Relaxed structures from a DFT study of Sc on Ti's site next to Sc on Ti's site in SrTiO3 (I4/mcm)

They can include metastable forms, forms that only their symmetry keeps from distorting, and reference structures, such as a clean host or a free molecule. Many lattices were held, and may come from another functional. Learned potentials proposed many of the starting structures, and made any amorphous part.

A supercell with the defect (78 O, 2 Sc, 26 Sr and 24 Ti atoms), relaxed in r2SCAN:
130
Lattice="11.0356 -5.5178 0 8.2767 8.2767 3.913 -2.7588 2.759 11.7386" pbc="T T T"
Sc 11.029 -5.495 0.056
Sr 8.27 0.008 1.944
Sr 5.515 2.762 1.942
O 8.133 -2.695 1.977
Sr 11.065 -2.723 1.975
Sr 2.82 0.038 2.012
O 5.594 0.048 2.008
O 11.118 0.008 1.977
O 2.717 2.708 1.965
O 9.619 -4.185 3.773
Ti 8.281 -2.773 3.833
O 15.07 1.27 3.815
O 9.72 -1.454 3.869
O 4.185 -1.421 3.906
Ti 5.555 -0.014 3.919
Ti 11.018 0.008 3.912
O 9.572 1.279 3.872
Ti 2.776 2.768 3.912
Ti 8.26 2.765 3.901
Ti 13.74 2.782 3.922
O 9.653 4.006 3.878
O 4.185 4.053 3.851
O 15.229 4.082 3.878
Ti 5.497 5.536 3.884
Sc 10.981 5.565 3.879
O 6.743 6.946 3.915
O 6.951 -1.352 3.976
O 12.468 -1.347 3.959
O 4.11 1.303 3.994
O 1.352 1.411 3.987
O 6.836 1.398 4.042
O 12.335 1.431 3.996
O 6.921 4.159 4.003
O 12.511 4.153 4.113
Sr 11.099 -2.749 5.822
Sr 8.294 0.027 5.84
Sr 13.779 0.02 5.84
Sr 5.51 2.79 5.843
O 8.38 -2.745 5.873
Sr 2.783 0.003 5.874
O 10.967 -0.013 5.877
O 8.348 2.727 5.9
O 13.954 2.693 5.887
O 2.828 2.797 5.882
Sr 11.006 2.77 5.863
Sr 16.53 2.754 5.862
O 5.422 5.522 5.873
Sr 8.222 5.497 5.881
Sr 13.786 5.538 5.867
O 8.501 8.15 5.934
O 5.616 -0.18 5.993
O 10.816 5.664 5.952
Ti 8.417 -2.905 7.688
O 12.463 1.348 7.745
O 12.391 4.106 7.688
Ti 11.005 0.011 7.824
O 1.452 1.347 7.752
O 6.974 1.293 7.833
O 4.214 1.417 7.827
Ti 2.722 2.803 7.807
Ti 8.263 2.774 7.809
Ti 13.765 2.758 7.793
O 1.376 4.116 7.794
O 6.864 4.079 7.757
Ti 5.494 5.522 7.805
Ti 11.011 5.544 7.813
O 6.94 6.84 7.786
O 9.674 -1.381 7.888
Ti 5.45 0.08 7.872
O 9.703 1.408 7.89
O 15.217 1.392 7.93
O 4.128 4.154 7.889
O 9.626 4.16 7.905
O 15.158 4.162 7.903
Ti 8.291 8.272 7.857
O 9.693 6.928 8.093
O 6.972 -1.55 8.182
O 7.625 -2.179 9.393
Sr 13.783 5.471 9.742
Sr 5.508 8.202 9.726
Sr 2.778 -0.001 9.815
O 5.561 0.057 9.825
O 11.157 0.064 9.768
Sr 8.32 0.155 9.822
Sr 0.096 2.785 9.792
O 2.729 2.75 9.777
Sr 5.514 2.785 9.793
O 8.213 2.786 9.806
Sr 11.034 2.767 9.772
O 13.687 2.781 9.778
O 11.215 5.426 9.807
Sr 2.76 5.529 9.765
O 5.62 5.481 9.786
Sr 8.262 5.496 9.771
O 8.105 8.387 9.79
O 9.651 6.847 11.506
O 9.755 -1.352 11.564
Ti 5.526 -0.006 11.733
Ti 11.056 -0.006 11.718
O 4.073 1.356 11.729
O 9.636 1.374 11.722
Ti 13.787 2.746 11.719
Ti 2.773 2.752 11.731
Ti 8.272 2.773 11.749
O 15.306 4.043 11.654
O 4.232 4.084 11.692
O 9.724 4.11 11.714
Ti 5.515 5.499 11.713
Ti 11.042 5.502 11.7
O 4.096 6.831 11.65
Ti 8.334 8.213 11.749
O 1.353 1.536 11.827
O 6.845 1.479 11.809
O 12.379 1.463 11.799
O 6.978 4.217 11.826
O 12.497 4.193 11.846
O 1.486 4.251 11.77
O 6.861 6.946 11.782
O 6.911 -1.216 11.947
O 12.403 6.938 11.851
O 6.979 9.701 11.983
O 8.542 8.107 13.595
Sr 11.018 2.747 13.678
O 13.891 2.712 13.683
O 5.402 5.502 13.706
Sr 8.272 5.5 13.7
Sr 13.587 5.46 13.749
O 10.909 5.566 13.71
Sr 5.47 8.158 13.652
O 6.775 9.649 15.124

A supercell with the defect (78 O, 1 Sc, 26 Sr and 25 Ti atoms, charge -1), relaxed in r2SCAN:
130
Lattice="11.0356 -5.5178 0 8.2767 8.2767 3.913 -2.7588 2.759 11.7386" pbc="T T T"
O 8.258 -2.67 1.966
Sr 11.044 -2.747 1.966
O 5.473 -0.073 1.969
O 11 -0.074 1.962
Sr 2.774 -0.01 1.97
Sr 8.277 -0.005 1.959
Sr 5.525 2.757 1.957
O 2.797 2.862 1.974
O 12.291 1.472 3.849
O 6.691 6.966 3.833
O 9.549 -4.233 3.892
Ti 8.284 -2.761 3.916
Ti 5.527 0.005 3.91
Ti 11.04 0.009 3.91
O 15.026 1.246 3.882
O 4.023 1.279 3.886
O 9.532 1.259 3.888
O 1.278 1.461 3.859
O 6.787 1.463 3.86
Ti 2.772 2.763 3.904
Ti 8.292 2.764 3.902
Ti 13.8 2.762 3.905
Ti 5.513 5.524 3.9
Ti 11.036 5.519 3.899
O 9.573 6.692 3.87
Sc 8.273 8.272 3.915
O 4.21 -1.475 3.99
O 9.731 -1.478 3.979
O 6.962 -1.293 3.966
O 12.485 -1.297 3.953
O 4.209 4.023 4.025
O 9.763 3.992 3.992
O 15.262 4.029 3.978
O 6.982 4.221 3.959
O 12.52 4.217 3.965
O 8.235 -2.841 5.853
Sr 11.035 -2.762 5.864
Sr 2.76 0.002 5.87
Sr 8.274 -0.002 5.862
Sr 13.795 -0.004 5.865
O 5.507 0.083 5.874
O 11.055 0.077 5.869
O 2.707 2.678 5.886
O 8.24 2.685 5.88
O 13.769 2.671 5.875
Sr 5.524 2.756 5.871
Sr 11.05 2.753 5.871
Sr 16.548 2.758 5.874
Sr 8.283 5.502 5.874
Sr 13.799 5.52 5.864
O 5.53 5.587 5.892
O 11.057 5.572 5.889
O 8.231 8.153 5.963
O 9.566 -1.29 7.723
Ti 8.278 -2.764 7.825
O 6.789 -1.458 7.761
Ti 5.519 -0.006 7.818
Ti 11.037 -0.009 7.818
Ti 2.766 2.758 7.814
Ti 8.281 2.758 7.817
Ti 13.796 2.759 7.82
O 1.277 4.049 7.8
O 6.799 4.048 7.802
O 12.321 4.04 7.802
O 4.036 4.219 7.772
O 9.559 4.215 7.774
O 15.071 4.216 7.756
Ti 5.526 5.524 7.817
Ti 11.045 5.52 7.819
Ti 8.283 8.276 7.825
O 1.451 1.293 7.921
O 6.966 1.294 7.894
O 12.488 1.29 7.89
O 4.206 1.469 7.865
O 9.726 1.46 7.867
O 15.249 1.459 7.873
O 9.737 6.965 7.906
O 6.961 6.798 7.956
O 8.29 -2.654 9.699
O 5.477 -0.061 9.781
O 11.002 -0.07 9.78
Sr 2.76 -0.004 9.78
Sr 8.278 0.005 9.767
Sr 0.006 2.758 9.771
O 2.767 2.837 9.794
Sr 5.512 2.759 9.771
O 8.284 2.823 9.79
Sr 11.035 2.754 9.773
O 13.809 2.823 9.784
O 5.468 5.425 9.802
O 11.019 5.423 9.795
Sr 2.76 5.518 9.775
Sr 8.286 5.51 9.784
Sr 13.799 5.506 9.775
Sr 5.519 8.276 9.782
O 8.294 8.354 9.812
Ti 5.526 0.005 11.739
Ti 11.042 -0.015 11.734
O 4.007 1.288 11.709
O 9.546 1.292 11.712
O 1.268 1.478 11.684
O 6.763 1.518 11.682
O 12.315 1.494 11.659
Ti 13.787 2.746 11.732
Ti 2.766 2.758 11.73
Ti 8.274 2.751 11.733
Ti 5.524 5.507 11.725
Ti 11.036 5.511 11.727
O 4.039 6.801 11.715
O 9.564 6.802 11.696
O 6.794 6.985 11.686
O 12.315 6.984 11.685
Ti 8.282 8.275 11.729
O 9.835 -1.445 11.844
O 6.959 -1.188 11.799
O 4.238 4.031 11.827
O 9.738 4.048 11.809
O 15.247 4.045 11.801
O 6.995 4.249 11.781
O 12.503 4.232 11.789
O 1.503 4.264 11.779
O 6.976 9.735 11.775
O 13.74 2.647 13.699
Sr 11.033 2.756 13.683
Sr 8.284 5.518 13.685
Sr 13.787 5.525 13.672
O 5.527 5.584 13.709
O 11.045 5.583 13.7
O 8.268 8.169 13.701
Sr 5.516 8.262 13.676
